DFT results

- hydrogenated amorphous silicon carbonitride (SiCN:H) with 39% H (modelled as Si36N22C28H54), reaction Si-H + CH3OH → Si-OCH3 + H2 of one molecule with one Si-H bond, at one 1.5 Å bond picked as typical, with the attacked Si bonded to 1 H, 1 N and 2 C, and the leaving H to 1 Si: rev-vdW-DF2 on r2SCAN+rVV10 geometries (remark: the same calculation in r2SCAN+rVV10 missed its lab check on reaction energies; the glass is a bond-switching model) reaction energy E_rxn (w.r.t. the isolated molecule and bare glass, by-product outgassed, negative if downhill) -1.05 eV
- amorphous HfO₂ with 6.7 OH/nm², reaction O-H* + Hf(MeCp)2Me(OMe) → O-Hf(MeCp)2(OMe)* + CH4 (Hf(MeCp)2Me(OMe) = methoxo(methyl)bis(methylcyclopentadienyl)hafnium) at a full inhibitor layer of acetylacetone (enol) (bound by Hacac + OH* → C5H7O2* + H2O; 3.3 per nm²), less one molecule per cell,, 1.19 nm² cell: HSE06-D3(BJ)//r2SCAN+rVV10 (remark: not checked against measurements; one patch of a glass that a learned potential made; the separated products may be too high) net reaction energy with reactants and products at infinite separation -1.05 eV
- bare W(110) surface, reaction [S]* + Ru(EtCp)2 → EtCp* + [S]Ru(EtCp)* (Ru(EtCp)2 = bis(ethylcyclopentadienyl)ruthenium) at a full inhibitor layer of butanethiol (bound by BuSH → C4H9* + S* + ½ H2; 2.7 per nm²), 1.48 nm² cell: rev-vdW-DF2//r2SCAN+rVV10 (remark: not checked against measurements; a product has no bond to the surface, and might desorb) energy change of reaction from isolated reactants to adsorbed products 1.53 eV
- reaction CuI* + Al* → AlI* + Cu* on Al-terminated θ-CuAl2(001): r2SCAN+rVV10//rev-vdW-DF2 (remark: this method puts whole depositions too far uphill; the surface itself rearranges) ΔrE for separately adsorbed species 0.37 eV
- cleavage of Al(C₂H₅)Cl* into AlCl* and C₂H₅* on γ-TiAl(110) terminated by Al: RPBE//rev-vdW-DF2 (remark: this method puts whole depositions too far uphill) ΔrE for separately adsorbed species 0.28 eV
- reaction SiH4* + Cl* → SiH3* + HCl* on Si-terminated C54-TiSi2(111) precovered with 7.3 Cl per nm², 1.36 nm² cell: optB88-vdW//rev-vdW-DF2 (remark: not checked against measurements; the surface itself rearranges; the layer rearranges into a lower form than its reference; an adsorbed state may be short-lived; the layer has a lower arrangement that the search missed; may include a further rebuilding of the surface) ΔrE for separately adsorbed species 0.57 eV
- cleavage of hydrogen from surface-bound SiH₃OCH₃, with SiH₂OCH₃ and H both staying adsorbed, on NbSi₂(101̄2) terminated by silicon: RPBE//rev-vdW-DF2 (remark: not checked against measurements; the surface itself rearranges) ΔrE for separately adsorbed species -0.49 eV
- cyclo[C(CHCH₃)CHCHCHCHCH]* + O* → cyclo[C(CHCH₂)CHCHCHCHCH]* + OH* on Mo(111): rev-vdW-DF2 (remark: not checked against measurements) ΔrE for separately adsorbed species 0.31 eV
- reaction Ir(cod)(Cp)* → Ir(Cp)* + cod* on Ir(111), cod: 1,5-cyclooctadiene: RPBE//rev-vdW-DF2 (remark: this method puts whole depositions too far uphill) ΔrE for separately adsorbed species -1.28 eV
- the reaction CH3NCH2* → CH2NCH2* + H* on Cu(111): r2SCAN+rVV10//rev-vdW-DF2 (remark: not checked against measurements) ΔrE for separately adsorbed species 0.35 eV
- reaction RhF₆* + AlCl₃* → RhF₅* + AlCl₃F* on the Al/Rh-terminated RhAl(110) surface: optB88-vdW//rev-vdW-DF2 (remark: this method puts whole depositions too far uphill) ΔrE for separately adsorbed species -3.98 eV
- surface reaction MoO(OH)Cl₂(ads) → MoOCl₂(ads) + OH(ads) on Mo/N-terminated β-Mo₂N(001): rev-vdW-DF2 (remark: this method puts whole depositions too far uphill) ΔrE for separately adsorbed species 0.86 eV
- wurtzite-structure (B4) CoO(0001) with 5.7 bridging OH per nm², standing in for the native oxide of cobalt, reaction Ru(tmm)(CO)3 → Ru(tmm)(CO)2* + CO (Ru(tmm)(CO)3 = tricarbonyl(trimethylenemethane)ruthenium) at a full inhibitor layer of acetylacetone (enol) (bound by Hacac + OH* → C5H7O2* + H2O; 2.8 per nm²), 1.40 nm² cell: optB88-vdW//r2SCAN+rVV10 (remark: not checked against measurements; this method nearly closes the oxide's gap) energy change of reaction from isolated reactants to adsorbed products 1.20 eV, net reaction energy with reactants and products at infinite separation 1.38 eV
- amorphous SiO2 with 4.1 OH per nm², reaction O-H* + Ru(cymene)(chd) → O-Ru(cymene)(chd·H)* (Ru(cymene)(chd) = (1,3-cyclohexadiene)(p-cymene)ruthenium) at a full inhibitor layer of acetic acid (bound by AcOH + OH* → C2H3O2* + H2O; 3.4 per nm²), 1.45 nm² cell: HSE06-D3(BJ)//r2SCAN+rVV10 (remark: not checked against measurements; a spectator ligand has slipped on or left its metal; one patch of a glass that a learned potential made; the slab has a lower form) energy change of reaction from isolated reactants to adsorbed products 1.28 eV
- reaction Al(CH3)(Cp)* → Al(CH3)* + (Cp)* on Al/Ni-terminated NiAl(110): RPBE//rev-vdW-DF2 (remark: this method puts whole depositions too far uphill) ΔrE for separately adsorbed species 0.10 eV
- reaction Ru(C2H5)Cp(CO)* → Ru(C2H5)(CO)* + (Cp)* on Ru(10-15): rev-vdW-DF2 (remark: this method puts whole depositions too far uphill) ΔrE for separately adsorbed species -0.40 eV